First-principles data

formula & space group & case & theory & remark & result & lab value \\
\hline
LiPt2Al4 & R-3m & - & PBEsol & - & net magnetic moment 0.00 μB/atom & - \\
CdAs2 & I4_122 & temperature: 300, bands: hse06, carriers: holes, doping: 19 & strained cells' stresses (r²SCAN+rVV10) & - & longitudinal modulus, as AMSET was given it 77 GPa & - \\
Ni2Rh2Ir & C2/m & - & LDA & - & formation energy 0.00 eV/atom & - \\
YSbO4 & I41/a & - & r2SCAN & - & density 6.05 g/cm³; cohesive energy 5.58 eV/atom & - \\
Ni5CoS4 & C2 & - & PBEsol & - & density 6.27 g/cm³; energy above competing phases 25 meV/atom; states at Fermi level 0.47 per eV per atom & - \\
Hg3Cd5As4Br4 & P2/m & - & HSE06 & - & calculated least direct gap 1.72 eV & - \\
ZrSBr & F-43m & - & r2SCAN & - & largest atomic moment 0.24 μB; magnetisation 0.00 T; lead of parallel spins over the best other order -8 meV per magnetic atom & - \\
La3Tl & Pm-3m & - & r²SCAN+rVV10 & the magnetic order is undecided & net magnetic moment 0.23 μB/atom & - \\
karrooite (MgTi2O5) & - & - & r²SCAN+rVV10 & - & density 3.68 g/cm³; energy above competing phases 8 meV/atom; cohesive energy 6.55 eV/atom & density 3.58 g/cm³ \\
BiCuSe2 & Pnma & temperature: 600, bands: hse06, carriers: electrons, doping: 19 & r²SCAN's bands fitted to HSE06's (with spin-orbit coupling) & - & band gap of the bands used, in HSE06 with spin-orbit coupling 0.84 eV & - \\
CaCuSF & P4/nmm & - & Boltzmann equation in r²SCAN & - & share of the lattice thermal conductivity that is tunnelling between modes at 300 K by the Boltzmann equation in r2SCAN 15.42 %; ratio of the best direction's lattice thermal conductivity to the worst's at 300 K by the Boltzmann equation in r2SCAN 2.68; lattice thermal conductivity in its worst direction at 300 K by the Boltzmann equation in r2SCAN 0.93 W/(m K); mean width of the phonons, as a share of their frequency, at 300 K by the Boltzmann equation in r2SCAN 7.99 %; mean lattice thermal conductivity in r2SCAN at 300 K 2 W/(m K) & - \\
Rb3SbF6 & P2_1/c & gap: G0W0 & G0W0@r²SCAN & - & calculated least direct gap by G0W0, before the exciton 7.38 eV & - \\
Sr6CaBi2F10(105) & I4/mmm & - & r2SCAN & - & work function 2.53 eV & - \\
Ag2Ga2Te3Se & C2 & - & r²SCAN's bands fitted to HSE06's (with spin-orbit coupling) & - & band gap of the bands used, in HSE06 with spin-orbit coupling 1.11 eV & - \\
NF3·HF & Cm & - & r²SCAN+rVV10 & - & volume 11.9 Å³/atom & - \\
FeIr7 & Fm-3m & - & r2SCAN & - & largest atomic moment 3.40 μB; magnetisation 0.00 T; size of the spin polarisation at Fermi level 0.00 %; lead of parallel spins over the best other order -101 meV per magnetic atom & - \\